Relaxed structures from a DFT study of these cases:
- B on Si's site with added H near the interface of Si4O5N2 on Si(001)
- B on Si's site near the interface of Si4O5N2 on Si(001)

They can include metastable forms and reference structures, such as a clean host or a free molecule. Learned potentials proposed many of the starting structures, and made any amorphous part.

A periodic cell (BH7N22O54Si153), relaxed in r2SCAN:
237
Lattice="11.5491 0 0 0 11.5491 0 -0.5436 -0.5228 28.8671" pbc="T T T"
O 10.904 7.291 0.168
O 3.295 11.325 0.326
O 0.385 11.357 0.309
Si 10.29 11.423 0.509
Si 9.291 3.84 0.577
O 5.142 6.021 0.594
Si 4.938 11.25 0.629
Si 2.191 3.554 0.656
Si 4.565 7.533 0.654
Si 5.19 3.279 0.829
Si 9.46 7.446 1.009
Si 2.265 7.585 1.017
Si 1.838 11.351 1.126
Si 9.548 1.789 1.834
O 5.548 8.07 1.839
Si 5.461 5.232 2.04
Si 1.785 5.521 2.023
Si 9.54 9.58 1.964
Si 5.476 1.454 2.142
Si 1.832 1.826 2.241
Si 9.367 5.513 2.233
Si 5.524 9.66 2.289
Si 1.809 9.42 2.38
Si 7.562 1.718 3.29
Si 11.35 1.858 3.427
Si 7.377 5.6 3.423
Si 11.393 5.553 3.429
Si 7.604 9.651 3.396
Si 3.64 5.558 3.509
Si 11.328 9.453 3.514
Si 3.692 1.723 3.642
Si 3.678 9.561 3.742
Si 7.481 7.607 4.707
Si 7.555 -0.08 4.841
Si 7.472 3.656 4.758
Si 11.34 7.494 4.808
Si 11.356 11.441 4.794
Si 3.692 3.687 4.925
Si 11.377 3.706 4.874
Si 3.685 7.509 4.879
Si 3.632 11.441 5.058
Si 9.392 7.527 6.133
Si 9.463 -0.111 6.196
Si 9.405 3.696 6.166
Si 1.714 7.529 6.183
Si 5.628 7.553 6.192
Si 1.748 3.692 6.257
Si 5.618 3.691 6.253
Si 1.664 11.428 6.265
Si 5.629 11.4 6.259
Si 9.408 5.625 7.538
Si 1.694 9.461 7.539
Si 9.421 9.473 7.508
Si 1.723 1.778 7.617
Si 5.611 1.763 7.6
Si 9.449 1.789 7.573
Si 1.752 5.643 7.599
Si 5.594 5.656 7.599
Si 5.549 9.445 7.599
Si 3.674 1.748 8.933
Si 7.529 1.754 8.943
Si 7.521 5.621 8.942
Si 11.346 5.634 8.918
Si 7.51 9.49 8.905
Si 11.337 9.481 8.893
Si 11.362 1.778 8.959
Si 3.659 5.804 9.016
Si 3.577 9.325 8.953
B 3.433 7.585 10.085
Si 3.67 3.723 10.24
Si -0.171 -0.167 10.306
Si 7.524 -0.165 10.321
Si -0.171 3.699 10.29
Si 7.524 3.678 10.275
Si -0.126 7.587 10.26
Si 7.604 7.576 10.262
Si 3.646 11.323 10.263
H 4.551 7.915 10.742
Si 1.904 7.562 11.495
Si 5.556 -0.173 11.646
Si 9.441 3.644 11.613
Si 1.777 3.659 11.634
Si 5.586 3.662 11.606
Si 9.523 7.609 11.632
Si 1.771 -0.173 11.682
Si 9.462 -0.155 11.677
Si 5.789 7.632 11.752
Si 9.493 5.615 12.836
Si 1.778 5.627 12.898
Si 5.514 5.642 12.864
Si 5.558 1.746 13.009
Si 1.845 9.424 13.016
Si 1.748 1.754 13.051
Si 9.449 1.761 13.051
Si 9.479 9.498 13.074
Si 5.65 9.555 13.153
Si 7.526 5.796 14.034
Si -0.183 5.457 14.22
Si 3.67 5.676 14.313
Si -0.176 1.706 14.435
Si 7.482 1.729 14.371
Si 3.672 1.81 14.434
Si -0.104 9.407 14.37
Si 3.716 9.456 14.521
Si 7.6 9.638 14.536
Si 7.328 3.869 15.274
Si -0.115 7.366 15.521
Si 7.537 7.556 15.597
Si 3.611 3.806 15.746
Si -0.162 -0.248 15.794
Si 3.743 -0.103 15.814
Si -0.25 3.623 15.812
Si 3.737 7.477 15.875
Si 7.638 0.002 16.063
Si 9.077 3.865 16.733
Si 5.625 4.449 16.794
Si 9.499 7.085 16.773
Si 5.783 6.802 16.948
Si 1.687 6.88 16.931
Si 1.756 0.172 17.027
H 1.741 1.671 17.041
Si 1.705 4.372 17.067
Si 5.589 -0.042 17.31
N 9.296 5.428 17.408
Si 9.699 -0.044 17.47
O 8.309 2.761 17.759
O 1.37 7.845 18.232
O 5.37 10.109 18.209
O 6.051 3.954 18.338
N 5.655 1.345 18.426
N 9.779 7.632 18.413
O 10.258 1.117 18.523
O 6.285 6.973 18.507
O 9.481 10.233 18.458
Si 6.911 2.598 18.597
O 1.981 3.708 18.552
Si 9.705 6.004 18.946
Si 1.851 -0.057 19.364
Si 9.391 8.935 19.42
O 11.135 5.44 19.462
N 3.567 -0.105 19.615
O 3.419 8.665 19.56
Si 4.433 9.937 19.552
Si 1.81 8.372 19.691
Si 4.546 1.321 19.792
Si 7.139 7.059 19.886
Si 10.874 1.321 20.032
N 1.052 1.484 19.954
Si 1.927 3.037 20.033
N 7.803 8.661 20.011
O 7.421 2.311 20.097
N 8.487 5.921 20.122
N 1.191 9.988 20.061
N 3.489 2.523 20.573
O 1.359 7.099 20.682
O 7.565 -0.308 20.803
Si 0.446 5.699 20.822
O 10.374 9.024 20.763
O 5.416 9.701 20.814
O 10.604 -0.008 20.904
O 10.154 2.501 20.889
H 6.145 6.832 20.934
O 1.327 4.292 20.977
Si 7.021 9.739 21.07
Si 7.059 1.181 21.229
Si -0.102 10.194 21.183
N 5.379 1.162 21.342
Si 9.013 5.645 21.731
N 10.748 5.871 22.032
H 2.915 0.515 22.088
Si 3.889 1.609 22.076
O 8.627 4.153 22.221
Si 9.262 2.672 22.259
O 8.008 1.648 22.45
O 8.094 6.692 22.558
O 7.321 9.268 22.604
O 0.534 10.376 22.675
Si 7.228 7.815 23.322
O 5.638 7.431 23.37
O 3.954 2.046 23.647
O 10.183 2.449 23.559
Si 10.955 6.164 23.723
H 1.234 4.712 23.75
O 10.795 7.749 24.076
Si 1.005 10.894 24.167
H 7.069 4.38 24.34
N 0.854 5.462 24.314
O 3.224 8.093 24.338
O 2.513 -0.063 24.368
O 9.64 5.536 24.46
O 0.053 0.559 24.635
Si 4.704 7.514 24.691
Si 3.581 1.042 24.917
Si 10.484 1.675 24.943
N 7.832 7.75 24.925
N 0.874 9.487 25.129
N 7.104 4.952 25.172
Si 8.379 6.086 25.323
Si 10.901 8.758 25.35
O 4.911 0.271 25.425
O 4.596 6.029 25.374
O 9.786 9.921 25.442
Si 2.193 8.504 25.545
O 9.202 0.928 25.596
N 5.374 8.621 25.826
O 10.991 2.793 25.982
Si 1.342 5.55 25.971
Si 7.056 8.834 26.04
N 7.268 10.556 26.029
O 3.026 1.955 26.132
Si 5.727 5.145 26.17
O 1.804 7.079 26.217
Si 8.895 11.024 26.247
O 2.471 4.472 26.399
Si 5.927 -0.079 26.66
O 10.876 7.916 26.725
O 2.954 9.382 26.656
N 5.092 3.674 26.797
N 8.864 6.156 26.948
Si 3.397 3.288 27.018
N -0.001 5.257 27.016
Si 4.448 9.103 27.177
O 6.485 1.3 27.305
Si -0.402 3.617 27.356
O 6.287 6.036 27.419
Si 10.452 6.513 27.431
O 7.451 8.383 27.557
O 9.219 11.03 27.841
Si 6.074 2.754 27.933
N 5.093 10.54 27.886
Si 7.62 6.796 27.953
O 0.72 2.828 28.2
O 4.367 7.887 28.221
O 9.887 3.591 28.335
O 7.428 3.447 28.479
H 1.202 7.307 28.529
N 3.185 2.983 28.732

A periodic cell (BH7N22O54Si153), relaxed in r2SCAN:
237
Lattice="11.5491 0 0 0 11.5491 0 -0.5436 -0.5228 28.8671" pbc="T T T"
O 10.911 7.285 0.167
O 0.395 11.346 0.306
O 3.303 11.316 0.326
Si 10.3 11.414 0.511
Si 9.3 3.832 0.58
O 5.15 6.014 0.593
Si 4.945 11.244 0.629
Si 2.198 3.549 0.659
Si 4.573 7.526 0.653
Si 5.196 3.274 0.83
Si 9.468 7.439 1.01
Si 2.273 7.577 1.016
Si 1.846 11.342 1.125
Si 9.563 1.779 1.838
O 5.559 8.063 1.834
Si 5.47 5.227 2.039
Si 1.794 5.515 2.026
Si 9.552 9.572 1.967
Si 5.485 1.447 2.139
Si 1.84 1.817 2.24
Si 9.378 5.507 2.236
Si 5.534 9.653 2.288
Si 1.818 9.411 2.38
Si 7.573 1.705 3.286
Si 11.366 1.843 3.436
Si 11.405 5.545 3.433
Si 7.387 5.593 3.422
Si 7.613 9.641 3.394
Si 3.649 5.55 3.51
Si 11.34 9.442 3.518
Si 3.699 1.711 3.638
Si 3.688 9.551 3.741
Si 7.491 7.599 4.707
Si 7.481 3.643 4.75
Si 11.357 7.485 4.815
Si 11.377 11.423 4.806
Si 7.568 11.459 4.838
Si 3.699 3.675 4.92
Si 11.389 3.697 4.877
Si 3.698 7.5 4.881
Si 3.643 11.432 5.056
Si 9.404 7.519 6.131
Si 5.626 3.676 6.243
Si 9.41 3.684 6.16
Si 1.733 7.519 6.193
Si 5.64 7.546 6.194
Si 9.475 11.426 6.194
Si 1.761 3.683 6.259
Si 1.688 11.398 6.283
Si 5.64 11.389 6.252
Si 9.403 5.612 7.528
Si 9.438 9.463 7.509
Si 1.731 1.764 7.612
Si 5.619 1.751 7.593
Si 9.448 1.777 7.569
Si 1.786 5.633 7.607
Si 5.617 5.637 7.586
Si 1.759 9.433 7.577
Si 5.574 9.443 7.598
Si 3.68 1.732 8.925
Si 7.53 1.75 8.942
Si 11.364 1.764 8.949
Si 7.528 5.631 8.946
Si 11.35 5.603 8.887
Si 7.529 9.469 8.904
Si 11.365 9.469 8.879
Si 3.702 5.798 9.025
Si 3.649 9.266 9.01
Si 3.695 3.706 10.231
Si -0.167 7.56 10.225
B 3.695 7.561 10.203
Si -0.189 -0.181 10.3
Si 7.513 -0.174 10.31
Si -0.177 3.683 10.283
Si 7.514 3.679 10.269
Si 7.477 7.577 10.288
Si 3.672 11.307 10.255
Si 1.968 7.273 11.247
Si 5.373 7.616 11.445
Si 1.771 -0.129 11.646
Si 1.785 3.626 11.605
Si 9.434 3.643 11.604
Si 5.589 3.68 11.624
Si 9.46 7.597 11.612
Si 5.553 -0.17 11.657
Si 9.446 -0.155 11.672
H 1.881 8.387 12.459
Si 9.476 5.615 12.828
Si 5.524 5.72 12.794
Si 1.794 5.565 12.898
Si 5.561 1.752 13.005
Si 9.436 1.763 13.045
Si 5.577 9.465 13.031
Si 1.747 1.763 13.059
Si 9.434 9.492 13.054
Si 1.808 9.737 13.277
Si 7.498 5.795 14.007
Si -0.191 5.473 14.195
Si 3.706 5.683 14.284
Si -0.19 1.726 14.428
Si 7.474 1.732 14.374
Si 3.68 1.828 14.432
Si -0.209 9.446 14.442
Si 7.52 9.608 14.469
Si 3.772 9.498 14.578
Si 7.317 3.877 15.261
Si -0.115 7.366 15.522
Si 7.528 7.552 15.573
Si 3.609 3.828 15.738
Si -0.198 -0.196 15.828
Si 3.75 -0.06 15.843
Si -0.256 3.646 15.803
Si 3.731 7.476 15.869
Si 7.609 -0.02 16.035
Si 9.062 3.877 16.722
Si 5.625 4.454 16.792
Si 9.484 7.091 16.764
Si 5.785 6.805 16.941
Si 1.687 6.888 16.932
Si 1.747 0.185 17.035
H 1.728 1.684 17.045
Si 1.701 4.382 17.061
Si 5.591 -0.028 17.322
N 9.286 5.438 17.403
Si 9.664 -0.022 17.487
O 8.305 2.771 17.754
O 1.369 7.858 18.229
O 5.369 10.12 18.215
O 6.049 3.963 18.339
N 5.66 1.355 18.435
N 9.769 7.643 18.404
O 10.226 1.131 18.546
O 1.974 3.712 18.545
O 6.288 6.984 18.498
O 9.467 10.243 18.462
Si 6.913 2.609 18.601
Si 9.7 6.014 18.94
Si 1.846 -0.047 19.37
Si 9.383 8.941 19.419
O 11.132 5.454 19.454
N 3.564 -0.094 19.616
O 3.416 8.676 19.561
Si 4.43 9.947 19.556
Si 1.807 8.382 19.689
Si 4.544 1.332 19.795
Si 7.135 7.065 19.883
Si 10.865 1.329 20.045
N 1.044 1.492 19.955
Si 1.921 3.045 20.029
N 7.797 8.668 20.015
O 7.424 2.321 20.101
N 8.485 5.929 20.119
N 1.187 9.997 20.06
N 3.483 2.533 20.572
O 1.356 7.108 20.677
O 7.56 -0.299 20.808
Si 0.442 5.709 20.816
O 10.371 9.028 20.758
O 5.411 9.711 20.818
O 10.602 -0.002 20.916
O 10.155 2.511 20.905
H 6.138 6.833 20.927
O 1.323 4.302 20.969
Si 7.017 9.747 21.075
Si 7.056 1.192 21.232
Si -0.105 10.197 21.185
N 5.375 1.175 21.344
Si 9.012 5.653 21.729
N 10.747 5.876 22.028
H 2.91 0.525 22.087
Si 3.885 1.619 22.078
O 8.622 4.163 22.223
Si 9.256 2.682 22.27
O 8.001 1.658 22.456
O 8.095 6.703 22.552
O 7.317 9.275 22.608
O 0.536 10.371 22.675
Si 7.229 7.82 23.323
O 5.641 7.432 23.37
O 3.953 2.049 23.65
O 10.174 2.458 23.571
H 1.228 4.704 23.749
Si 10.957 6.165 23.721
O 10.799 7.749 24.075
Si 1.006 10.893 24.167
H 7.071 4.382 24.337
N 0.856 5.459 24.311
O 3.227 8.092 24.338
O 2.514 -0.063 24.367
O 9.641 5.537 24.456
O 0.052 0.559 24.625
Si 4.707 7.513 24.691
Si 3.583 1.041 24.918
Si 10.485 1.673 24.947
N 7.835 7.75 24.925
N 0.878 9.487 25.13
N 7.107 4.952 25.171
Si 8.382 6.086 25.322
O 4.914 0.268 25.423
O 4.6 6.027 25.374
Si 10.905 8.757 25.35
O 9.789 9.919 25.442
Si 2.196 8.502 25.545
O 9.206 0.925 25.603
N 5.377 8.619 25.826
O 11.001 2.787 25.985
Si 1.346 5.546 25.968
Si 7.059 8.832 26.042
N 7.272 10.553 26.029
O 3.03 1.952 26.135
Si 5.731 5.143 26.17
O 1.806 7.076 26.213
Si 8.899 11.021 26.252
O 2.476 4.469 26.397
Si 5.93 -0.082 26.659
O 10.881 7.913 26.724
O 2.958 9.379 26.657
N 5.097 3.671 26.798
N 8.869 6.154 26.947
Si 3.402 3.286 27.019
N 0.003 5.253 27.014
Si 4.451 9.099 27.178
O 6.488 1.297 27.303
Si -0.395 3.614 27.359
O 6.293 6.033 27.419
Si 10.458 6.509 27.43
O 7.455 8.379 27.558
O 9.223 11.022 27.845
Si 6.08 2.751 27.934
N 5.098 10.536 27.885
Si 7.625 6.792 27.954
O 0.726 2.826 28.203
O 4.37 7.881 28.22
O 9.892 3.589 28.335
O 7.436 3.438 28.485
H 1.21 7.297 28.528
N 3.191 2.979 28.733

A periodic cell (BH7N22O54Si153, charge -1, net moment 1 μB), relaxed in r2SCAN:
237
Lattice="11.5491 0 0 0 11.5491 0 -0.5436 -0.5228 28.8671" pbc="T T T"
O 10.909 7.288 0.168
O 0.393 11.346 0.311
O 3.301 11.313 0.329
Si 10.298 11.415 0.52
Si 9.3 3.832 0.587
O 5.148 6.015 0.598
Si 4.944 11.244 0.64
Si 2.196 3.548 0.662
Si 4.572 7.527 0.659
Si 5.194 3.275 0.838
Si 9.468 7.441 1.018
Si 2.273 7.576 1.028
Si 1.845 11.342 1.133
Si 9.56 1.781 1.847
O 5.566 8.068 1.83
Si 5.468 5.228 2.048
Si 1.794 5.511 2.034
Si 9.549 9.573 1.978
Si 5.482 1.45 2.148
Si 1.842 1.817 2.245
Si 9.377 5.506 2.242
Si 5.533 9.653 2.299
Si 1.817 9.413 2.39
Si 7.569 1.707 3.303
Si 11.367 1.845 3.441
Si 11.404 5.543 3.442
Si 7.386 5.591 3.433
Si 7.611 9.64 3.411
Si 3.648 5.548 3.521
Si 11.339 9.443 3.529
Si 3.698 1.71 3.653
Si 3.688 9.548 3.753
Si 7.489 7.595 4.723
Si 7.479 3.647 4.771
Si 11.357 7.484 4.824
Si 11.378 11.428 4.813
Si 3.699 3.675 4.936
Si 11.391 3.693 4.887
Si 3.695 7.498 4.896
Si 7.564 11.458 4.857
Si 3.643 11.428 5.071
Si 9.406 7.52 6.142
Si 9.416 3.685 6.175
Si 1.729 7.523 6.208
Si 5.636 7.539 6.212
Si 9.479 11.43 6.204
Si 1.76 3.687 6.276
Si 5.623 3.68 6.266
Si 1.684 11.399 6.296
Si 5.636 11.378 6.279
Si 9.423 5.614 7.543
Si 9.445 9.468 7.514
Si 5.615 1.749 7.611
Si 1.733 1.766 7.628
Si 9.451 1.778 7.587
Si 1.779 5.638 7.626
Si 5.595 5.639 7.619
Si 1.753 9.438 7.593
Si 5.566 9.425 7.629
Si 3.679 1.731 8.949
Si 7.537 5.602 8.939
Si 11.358 5.635 8.926
Si 7.544 9.446 8.911
Si 11.36 9.468 8.899
Si 7.529 1.731 8.959
Si 11.367 1.771 8.969
Si 3.632 9.254 9.042
Si 3.673 5.815 9.067
Si 3.677 3.714 10.244
B 3.594 7.541 10.233
Si -0.171 -0.177 10.312
Si -0.17 3.697 10.295
Si 7.515 3.666 10.277
Si 7.544 7.533 10.276
Si -0.122 7.584 10.28
Si 3.657 11.305 10.278
Si 7.51 11.352 10.329
H 5.584 9.181 10.557
Si 5.386 7.824 11.344
Si 1.942 7.55 11.491
Si 9.436 3.646 11.613
Si 1.78 3.661 11.637
Si 5.583 3.719 11.622
Si 9.485 7.599 11.617
Si 1.771 -0.179 11.686
Si 5.547 -0.164 11.682
Si 9.453 -0.161 11.675
Si 9.488 5.619 12.838
Si 5.522 5.783 12.767
Si 1.774 5.633 12.902
Si 1.743 1.753 13.049
Si 5.554 1.782 13
Si 9.439 1.76 13.046
Si 1.832 9.415 13.019
Si 5.59 9.51 13.123
Si 9.447 9.488 13.067
Si 7.497 5.835 13.989
Si -0.187 5.459 14.217
Si 3.697 5.708 14.271
Si -0.186 1.71 14.429
Si 3.67 1.831 14.426
Si 7.471 1.752 14.366
Si -0.129 9.408 14.355
Si 3.697 9.477 14.53
Si 7.546 9.632 14.503
Si 7.307 3.906 15.242
Si -0.124 7.372 15.515
Si 7.527 7.566 15.585
Si 3.607 3.836 15.718
Si -0.181 -0.248 15.786
Si 3.726 -0.082 15.811
Si -0.262 3.628 15.804
Si 3.726 7.49 15.864
Si 7.618 0.002 16.039
Si 9.059 3.885 16.707
Si 5.614 4.466 16.78
Si 9.487 7.095 16.76
Si 5.773 6.815 16.936
Si 1.682 6.888 16.918
Si 1.738 0.19 17.016
H 1.699 1.688 17.047
Si 1.698 4.384 17.05
Si 5.576 -0.032 17.295
N 9.286 5.439 17.403
Si 9.679 -0.034 17.458
O 8.294 2.776 17.735
O 1.366 7.849 18.228
O 5.365 10.123 18.209
O 6.04 3.964 18.328
N 5.646 1.355 18.418
N 9.77 7.643 18.408
O 10.239 1.124 18.523
O 1.984 3.721 18.542
O 6.277 6.983 18.502
O 9.467 10.247 18.459
Si 6.902 2.608 18.577
Si 9.697 6.015 18.936
Si 1.842 -0.046 19.349
Si 9.383 8.945 19.412
O 11.127 5.451 19.458
Si 4.427 9.95 19.547
N 3.558 -0.094 19.614
O 3.413 8.677 19.562
Si 1.804 8.382 19.681
Si 4.539 1.332 19.78
N 1.044 1.497 19.947
Si 7.133 7.067 19.875
Si 10.867 1.33 20.023
Si 1.921 3.048 20.019
N 7.796 8.668 20.012
O 7.419 2.316 20.079
N 8.483 5.93 20.118
N 1.184 9.998 20.053
N 3.481 2.533 20.569
O 1.353 7.111 20.68
O 7.561 -0.301 20.805
Si 0.442 5.71 20.813
O 10.366 9.035 20.759
O 5.408 9.713 20.813
O 10.604 0.005 20.907
O 10.151 2.51 20.889
H 6.144 6.838 20.931
O 1.323 4.304 20.969
Si 7.013 9.746 21.066
Si 7.054 1.192 21.213
Si -0.106 10.202 21.175
N 5.374 1.173 21.331
Si 9.012 5.654 21.724
N 10.747 5.877 22.029
H 2.91 0.522 22.084
Si 3.885 1.615 22.066
O 8.628 4.163 22.221
Si 9.256 2.678 22.256
O 7.997 1.661 22.439
O 8.096 6.697 22.56
O 7.312 9.272 22.603
O 0.531 10.377 22.671
Si 7.227 7.819 23.321
O 5.64 7.429 23.373
O 3.957 2.044 23.642
O 10.17 2.447 23.561
H 1.252 4.733 23.736
Si 10.955 6.166 23.72
O 10.793 7.751 24.075
Si 1.004 10.893 24.161
H 7.073 4.384 24.34
N 0.854 5.463 24.313
O 3.227 8.089 24.34
O 2.512 -0.062 24.365
O 9.643 5.538 24.462
O 0.052 0.558 24.63
Si 4.707 7.512 24.695
Si 3.584 1.042 24.913
Si 10.482 1.673 24.943
N 7.832 7.753 24.924
N 0.877 9.487 25.125
N 7.108 4.954 25.174
Si 8.382 6.089 25.323
O 4.912 0.267 25.425
O 4.601 6.026 25.378
Si 10.903 8.758 25.35
O 9.788 9.92 25.447
Si 2.195 8.502 25.545
O 9.204 0.924 25.603
N 5.375 8.62 25.83
O 10.994 2.79 25.981
Si 1.344 5.547 25.97
Si 7.057 8.833 26.044
N 7.27 10.555 26.033
O 3.031 1.957 26.128
Si 5.732 5.143 26.175
O 1.807 7.077 26.216
Si 8.897 11.022 26.257
O 2.476 4.471 26.397
Si 5.925 -0.083 26.664
O 10.883 7.913 26.724
O 2.956 9.382 26.655
N 5.097 3.672 26.801
N 8.868 6.158 26.948
Si 3.402 3.287 27.021
N 0.001 5.253 27.014
Si 4.448 9.099 27.183
O 6.483 1.298 27.305
Si -0.398 3.612 27.359
O 6.294 6.035 27.422
Si 10.457 6.51 27.433
O 7.454 8.38 27.559
O 9.223 11.024 27.849
Si 6.077 2.751 27.942
N 5.095 10.536 27.89
Si 7.626 6.794 27.96
O 0.727 2.827 28.2
O 4.362 7.877 28.218
O 9.89 3.586 28.335
O 7.437 3.437 28.484
H 1.212 7.293 28.538
N 3.19 2.979 28.733

A periodic cell (BH7N22O54Si153, charge -1, net moment 1 μB), relaxed in r2SCAN:
237
Lattice="11.5491 0 0 0 11.5491 0 -0.5436 -0.5228 28.8671" pbc="T T T"
O 10.911 7.303 0.161
O 3.302 11.34 0.322
O 0.398 11.371 0.298
Si 10.303 11.439 0.509
Si 9.296 3.859 0.562
O 5.145 6.038 0.592
Si 4.945 11.267 0.633
Si 2.192 3.573 0.659
Si 4.57 7.549 0.654
Si 5.19 3.297 0.829
Si 9.47 7.464 1.01
Si 2.271 7.603 1.022
Si 1.846 11.369 1.126
Si 9.562 1.823 1.811
O 5.561 8.09 1.827
Si 5.469 5.25 2.04
Si 1.792 5.539 2.029
Si 9.553 9.596 1.967
Si 5.486 1.474 2.139
Si 1.838 1.846 2.238
Si 9.379 5.528 2.228
Si 5.536 9.677 2.291
Si 1.817 9.44 2.384
Si 7.586 1.755 3.263
Si 11.351 1.893 3.412
Si 7.389 5.621 3.419
Si 11.401 5.576 3.434
Si 7.617 9.669 3.395
Si 3.649 5.573 3.513
Si 11.339 9.473 3.522
Si 3.697 1.741 3.637
Si 3.69 9.579 3.743
Si 7.492 7.622 4.715
Si 11.35 -0.069 4.773
Si 7.593 -0.037 4.807
Si 7.482 3.678 4.757
Si 11.355 7.513 4.823
Si 3.696 3.701 4.93
Si 11.387 3.73 4.88
Si 3.698 7.527 4.883
Si 3.642 -0.088 5.056
Si 9.404 7.536 6.145
Si 1.656 -0.08 6.236
Si 5.67 -0.092 6.207
Si 9.476 -0.102 6.199
Si 9.412 3.711 6.171
Si 1.738 7.534 6.202
Si 5.635 7.553 6.203
Si 1.756 3.725 6.273
Si 5.625 3.716 6.254
Si 1.678 9.507 7.498
Si 5.652 9.512 7.516
Si 9.445 9.479 7.519
Si 1.725 1.799 7.616
Si 5.622 1.783 7.596
Si 9.453 1.798 7.575
Si 9.415 5.633 7.553
Si 1.785 5.663 7.648
Si 5.589 5.661 7.628
Si 3.655 9.757 8.685
Si 3.68 1.787 8.926
Si 7.533 1.761 8.946
Si 11.354 5.635 8.932
Si 7.537 9.474 8.92
Si 11.362 9.468 8.915
Si 11.364 1.78 8.961
Si 7.524 5.635 8.953
Si 3.683 5.769 9.102
H 3.546 8.356 9.671
Si -0.173 -0.17 10.309
Si 7.519 -0.167 10.316
Si 3.658 -0.117 10.295
Si -0.172 3.693 10.301
Si 3.679 3.708 10.267
Si 7.513 3.68 10.281
Si -0.118 7.571 10.296
Si 7.466 7.569 10.301
B 3.651 7.327 10.461
Si 5.398 7.572 11.516
Si 1.772 3.634 11.648
Si 9.433 3.635 11.617
Si 5.59 3.662 11.639
Si 1.917 7.477 11.573
Si 9.458 7.594 11.609
Si 1.761 -0.207 11.691
Si 5.564 -0.194 11.666
Si 9.453 -0.171 11.678
Si 9.479 5.607 12.838
Si 5.534 5.677 12.845
Si 5.56 1.728 13.013
Si 1.756 5.57 12.958
Si 1.828 9.386 13.028
Si 1.742 1.724 13.058
Si 9.439 1.745 13.051
Si 5.579 9.442 13.053
Si 9.445 9.47 13.064
Si 7.513 5.758 14.038
Si -0.214 5.42 14.243
Si 3.692 5.639 14.31
Si -0.188 1.685 14.439
Si 7.475 1.706 14.378
Si 3.671 1.787 14.436
Si -0.136 9.381 14.361
Si 3.708 9.436 14.511
Si 7.529 9.585 14.475
Si 7.325 3.841 15.283
Si -0.13 7.344 15.523
Si 7.524 7.529 15.588
Si -0.179 -0.276 15.789
Si 3.734 -0.129 15.811
Si -0.269 3.594 15.83
Si 3.607 3.78 15.753
Si 3.728 7.452 15.864
Si 7.611 -0.05 16.036
Si 9.063 3.839 16.744
Si 5.618 4.425 16.798
Si 9.483 7.066 16.77
Si 5.771 6.778 16.942
Si 1.682 6.859 16.921
Si 1.744 0.15 17.017
H 1.72 1.649 17.041
Si 1.696 4.353 17.06
Si 5.578 -0.064 17.305
N 9.278 5.409 17.414
Si 9.681 -0.071 17.457
O 8.304 2.74 17.786
O 1.367 7.821 18.231
O 5.36 10.092 18.217
O 6.038 3.935 18.35
N 5.65 1.321 18.433
N 9.77 7.613 18.417
O 10.244 1.089 18.518
O 6.272 6.957 18.507
O 9.471 10.215 18.463
Si 6.899 2.581 18.605
O 1.968 3.698 18.555
Si 9.691 5.986 18.945
Si 1.838 -0.074 19.353
Si 9.383 8.916 19.419
O 11.119 5.418 19.467
N 3.554 -0.123 19.622
O 3.409 8.648 19.573
Si 4.422 9.921 19.555
Si 1.799 8.354 19.686
Si 4.536 1.3 19.792
Si 7.127 7.045 19.881
Si 10.86 1.302 20.023
N 1.038 1.467 19.951
Si 1.914 3.02 20.028
N 7.793 8.647 20.012
O 7.397 2.307 20.114
N 8.475 5.909 20.126
N 1.178 9.97 20.054
N 3.478 2.507 20.57
O 1.348 7.082 20.682
O 7.553 -0.316 20.803
Si 0.435 5.682 20.82
O 10.363 9.01 20.768
O 5.406 9.688 20.819
O 10.594 -0.022 20.907
O 10.138 2.483 20.882
H 6.138 6.821 20.936
O 1.315 4.274 20.981
Si 7.012 9.729 21.065
Si 7.044 1.17 21.235
Si -0.11 10.18 21.178
N 5.363 1.142 21.35
Si 9.004 5.635 21.731
N 10.739 5.862 22.032
H 2.896 0.511 22.094
Si 3.874 1.601 22.073
O 8.62 4.143 22.223
Si 9.25 2.659 22.253
O 7.997 1.635 22.456
O 8.089 6.681 22.566
O 7.32 9.264 22.601
O 0.535 10.371 22.669
Si 7.226 7.814 23.32
O 5.636 7.434 23.37
O 3.943 2.048 23.643
O 10.178 2.446 23.552
H 1.246 4.737 23.735
Si 10.95 6.168 23.718
O 10.788 7.755 24.066
Si 1.006 10.894 24.158
H 7.069 4.389 24.341
N 0.854 5.475 24.307
O 3.224 8.103 24.337
O 2.514 -0.064 24.373
O 9.64 5.541 24.465
O 0.055 0.561 24.622
Si 4.704 7.526 24.692
Si 3.579 1.047 24.917
Si 10.49 1.679 24.937
N 7.83 7.758 24.923
N 0.873 9.491 25.124
N 7.102 4.963 25.172
Si 8.378 6.096 25.324
Si 10.899 8.764 25.34
O 4.915 0.282 25.422
O 4.595 6.041 25.377
O 9.786 9.928 25.434
Si 2.194 8.513 25.544
O 9.211 0.936 25.6
N 5.374 8.636 25.822
O 11.012 2.798 25.968
Si 1.344 5.56 25.963
Si 7.056 8.846 26.037
N 7.271 10.569 26.026
O 3.027 1.962 26.132
Si 5.727 5.158 26.172
O 1.809 7.087 26.215
Si 8.9 11.032 26.248
O 2.471 4.477 26.386
Si 5.93 -0.066 26.66
O 10.878 7.922 26.715
O 2.955 9.396 26.652
N 5.091 3.685 26.793
N 8.864 6.169 26.948
Si 3.397 3.298 27.016
N -0.001 5.267 27.004
Si 4.449 9.118 27.177
O 6.488 1.315 27.301
Si -0.398 3.626 27.344
O 6.289 6.052 27.417
Si 10.454 6.521 27.427
O 7.452 8.396 27.553
O 9.227 11.03 27.838
Si 6.073 2.769 27.933
N 5.096 10.554 27.883
Si 7.622 6.81 27.956
O 0.717 2.847 28.202
O 4.366 7.897 28.214
O 9.874 3.605 28.297
O 7.424 3.472 28.472
H 1.208 7.321 28.533
N 3.185 3.001 28.727
